compound; space group; method; result
hexagonal LaCl3; P63/m; r²SCAN+rVV10; "elastic constant (C11) 51.7 GPa; elastic constant (C12) 22.0 GPa; elastic constant (C13) 33.3 GPa; elastic constant (C33) 76.4 GPa; elastic constant (C44) 28.7 GPa"
Be3Mn4Si3O12Se; P-43n; r²SCAN+U; "elastic constant (C11) 170 GPa; elastic constant (C12) 96.3 GPa; elastic constant (C44) 54.3 GPa"
BaSm2S4; Pnma; r²SCAN+rVV10; "elastic constant (C11) 65.1 GPa; elastic constant (C12) 36.8 GPa; elastic constant (C13) 29.8 GPa; elastic constant (C22) 121 GPa; elastic constant (C23) 50.1 GPa; elastic constant (C33) 107 GPa"
LaNiPtAl5; Imm2; r²SCAN; "elastic constant (C44) 54.4 GPa; elastic constant (C55) 63.6 GPa; elastic constant (C66) 83.6 GPa"
Sn2Se3; Cc; r²SCAN+rVV10; "elastic constant (C11) 34.8 GPa; elastic constant (C12) 4.6 GPa; elastic constant (C13) 21.9 GPa; elastic constant (C22) 28.9 GPa; elastic constant (C23) 13.4 GPa; elastic constant (C33) 50.7 GPa"
Ti2MnIr; Fm-3m; r²SCAN; "elastic constant (C11) 432 GPa; elastic constant (C12) 124 GPa; elastic constant (C44) 93.0 GPa"
ScPd5Ag2; I4/mmm; r²SCAN; "elastic constant (C11) 189 GPa; elastic constant (C12) 115 GPa; elastic constant (C13) 132 GPa; elastic constant (C33) 185 GPa; elastic constant (C44) 77.6 GPa; elastic constant (C66) 66.9 GPa"
CeAu2Al2; P4/nmm; r²SCAN; "elastic constant (C11) 165 GPa; elastic constant (C12) 50.4 GPa; elastic constant (C13) 82.8 GPa; elastic constant (C33) 146 GPa; elastic constant (C44) 48.2 GPa; elastic constant (C66) 29.5 GPa"
Zr5Te8; C2/m; r²SCAN+rVV10; elastic constant (C46) -6.9 GPa
FeGe(BO3)2; P-1; r²SCAN+U; "elastic constant (C44) 53.1 GPa; elastic constant (C55) 50.1 GPa; elastic constant (C66) 123 GPa; elastic constant (C14) -29.3 GPa; elastic constant (C15) 7.1 GPa; elastic constant (C16) -10.9 GPa"
Ba2AgGa7; P-4m2; r²SCAN; "elastic constant (C11) 87.1 GPa; elastic constant (C12) 32.8 GPa; elastic constant (C13) 39.8 GPa; elastic constant (C33) 85.3 GPa; elastic constant (C44) 38.1 GPa; elastic constant (C66) 32.3 GPa"
Ca3La3Pd4; Amm2; r²SCAN; "elastic constant (C44) 11.7 GPa; elastic constant (C55) 20.1 GPa; elastic constant (C66) 19.6 GPa"
RhPdGe2; Pmc21; r²SCAN; "elastic constant (C11) 160 GPa; elastic constant (C12) 129 GPa; elastic constant (C13) 147 GPa; elastic constant (C22) 229 GPa; elastic constant (C23) 106 GPa; elastic constant (C33) 264 GPa"
SmPdAl; Pnma; r²SCAN; "elastic constant (C11) 134 GPa; elastic constant (C12) 65.7 GPa; elastic constant (C13) 84.4 GPa; elastic constant (C22) 147 GPa; elastic constant (C23) 84.6 GPa; elastic constant (C33) 129 GPa"
VTe3; Cmcm; r²SCAN+rVV10; "elastic constant (C44) 11.9 GPa; elastic constant (C55) 45.3 GPa; elastic constant (C66) 20.0 GPa"
ErPtSn; P-62m; r²SCAN; "elastic constant (C11) 210 GPa; elastic constant (C12) 81.9 GPa; elastic constant (C13) 91.6 GPa; elastic constant (C33) 169 GPa; elastic constant (C44) 69.3 GPa"